Computed values

| Formula | System | Functional | Remark | Result |
|---|---|---|---|---|
| pristine platinum (111) surface | one impact of a neutral 6.8 eV Xe atom, θi = 30° from the normal, impact parameters b1 = 1.38 Å and b2 = 1.12 Å (both top-layer Pt), Ts = 0 K, depth = 0 at the topmost host atom, negative above | r2SCAN molecular dynamics | one trajectory, not a mean | depth of the projectile (at 123.2 fs) -1.83 Å; depth of the projectile (at 153.2 fs) -2.07 Å; depth of the projectile (at 212.2 fs) -2.89 Å; depth of the projectile (at 241.1 fs) -3.33 Å; depth of the projectile (at 270.2 fs) -3.76 Å; depth of the projectile (at 328.8 fs) -4.61 Å |
| fluorinated monoclinic HfO2(-111), with 18.3 F per nm² | one impact of a neutral 25 eV Ar atom, incident along the normal, aimed at a point 0.1 Å from the middle of the widest gap between the top atoms, on a line that passes 1.73 Å from F 1.0 Å above the top and 1.85 Å from F 0.3 Å above the top, slab at 0 K, depths below the host's highest atom, negative above it | r2SCAN molecular dynamics | one trajectory, not a mean | depth of the projectile (at 1.2 fs) -3.90 Å; depth of the projectile (at 7.1 fs) -3.25 Å; depth of the projectile (at 13 fs) -2.60 Å; depth of the projectile (at 19.1 fs) -1.95 Å; depth of the projectile (at 25.6 fs) -1.32 Å; depth of the projectile (at 30.4 fs) -1.03 Å |
| bare W(110) | one impact of a neutral 25 eV Cl atom, incident along the normal, aimed at a point 0.1 Å from the highest W atom, on a line that passes 0.10 Å from W at the top and 1.48 Å from W 2.1 Å below the top, slab at 0 K, depths below the host's highest atom, negative above it | r2SCAN molecular dynamics | one trajectory, not a mean | depth of the projectile (at 0.7 fs) -3.56 Å; depth of the projectile (at 5.9 fs) -2.93 Å; depth of the projectile (at 11 fs) -2.30 Å; depth of the projectile (at 16.3 fs) -1.67 Å; depth of the projectile (at 20.4 fs) -1.39 Å; depth of the projectile (at 27.4 fs) -1.74 Å |
| H/Si(100)-(2×1) (two H per dimer, one on each atom) | one impact of a neutral 25 eV Ar atom, incident along the normal, on a line that passes 1.92 Å from Si 1.2 Å below the top and 0.14 Å from Si 2.5 Å below the top, slab at 0 K, depths below the host's highest atom, negative above it | r2SCAN molecular dynamics | the slab is thin for this impact; one trajectory, not a mean | depth of the projectile (at 1.2 fs) -2.72 Å; depth of the projectile (at 7.1 fs) -2.07 Å; depth of the projectile (at 13 fs) -1.42 Å; depth of the projectile (at 19 fs) -0.77 Å; depth of the projectile (at 25.1 fs) -0.12 Å; depth of the projectile (at 31.7 fs) 0.52 Å |
| (0001) face of graphite | one impact of a neutral 56 eV Ar atom, normal incidence, impact parameters 0.70 and 0.72 Å to two top-layer C atoms, slab at 0 K, depth measured from the topmost host atom, positive inward | r2SCAN molecular dynamics | one trajectory, not a mean | depth of the projectile (at 0.8 fs) -3.32 Å; depth of the projectile (at 4.7 fs) -2.67 Å; depth of the projectile (at 8.7 fs) -2.02 Å; depth of the projectile (at 13 fs) -1.38 Å; depth of the projectile (at 17 fs) -0.88 Å; depth of the projectile (at 18.2 fs) -0.75 Å |
| pristine copper (111) surface | one impact of a neutral 15 eV Ar atom, normal incidence, impact parameters 0.71 and 1.90 Å to two top-layer Cu atoms, slab at 0 K, depth measured from the topmost host atom, positive inward | r2SCAN molecular dynamics | one trajectory, not a mean | depth of the projectile (at 53 fs) -1.17 Å; depth of the projectile (at 70.6 fs) -1.59 Å; depth of the projectile (at 86.8 fs) -2.14 Å; depth of the projectile (at 102.3 fs) -2.70 Å; depth of the projectile (at 117.5 fs) -3.27 Å; depth of the projectile (at 132.7 fs) -3.83 Å |
| pristine molybdenum (110) surface | one impact of a neutral 5 eV Cl atom, arriving at 90° to the surface plane, directed at a point 0.1 Å from the highest molybdenum atom, line of approach 0.10 Å from top Mo and 1.47 Å from Mo 2.1 Å down from the top, target at 0 K, depths beneath the host's outermost atom, negative toward the vacuum | r2SCAN molecular dynamics | one trajectory, not a mean | depth of the projectile (at 69.9 fs) -2.93 Å; depth of the projectile (at 89.8 fs) -3.53 Å |
| bare Si0.5Ge0.5(100), with buckled dimers (p(2×2)) | one impact of a neutral 25 eV Ar atom, incident along the normal, aimed at a point 0.1 Å from the middle of the widest gap between the top atoms, on a line that passes 0.51 Å from Ge 2.9 Å below the top and 1.52 Å from Ge 4.3 Å below the top, slab at 0 K, depths below the host's highest atom, negative above it | r2SCAN molecular dynamics | one trajectory, not a mean | depth of the projectile (at 39.6 fs) 1.58 Å; depth of the projectile (at 43.7 fs) 1.69 Å; depth of the projectile (at 66.9 fs) 1.64 Å; depth of the projectile (at 107.3 fs) 0.32 Å; depth of the projectile (at 142.5 fs) -1.54 Å; depth of the projectile (at 165.4 fs) -2.78 Å |